rhenium silver chloride ReAg₂Cl₆ (#148), two-dimensional crystal, 2 layers thick; rev-vdW-DF2; cleavage energy E_cl 0.28 J/m2